r²SCAN+rVV10 with HSE06 band edges run on MgCd₃Te₄ in Amm2, F-on-Te substitution (F(Te)), site 2b at 0.5 0 0.12, in the growth that favours it most finished: formation energy with Fermi level in mid gap = 1.59 eV
r²SCAN+rVV10 with HSE06 band edges run on K₃NbSe₄ in Pnma, Mn-on-Nb substitution (Mn(Nb)) (remark: further charges may be stable) finished: emission width at 300 K (hole capture at charge -1) = 0.41 eV